DFT results

| compound | system | theory | remark | core-level In 3d binding-energy shift (relative to its element's mean in the defect-free film) [eV] |
|---|---|---|---|---|
| In-Ga-Zn oxide (amorphous, 3:1:1 metal atomic ratio) | In atom (neighbours O at 2.06, 2.10, 2.13 and 2.17 Å; H at 1.85 Å; nearest metal Ga at 3.10 Å; 1.85 Å from the defect) at an O vacancy holding one H (charge +1; as H on metal; the missing O was bonded to 2 In and 1 Zn; nearest metals In at 1.9 Å, In at 2.2 Å, Zn at 3.0 Å, Ga at 3.2 Å and In at 3.7 Å) | LAK ΔSCF on r2SCAN geometries | not checked against measurements; a learned potential made the glass; includes a lasting rearrangement of the glass; without the cell's charged background, about 0.2 eV higher per unit of positive charge | -0.21 |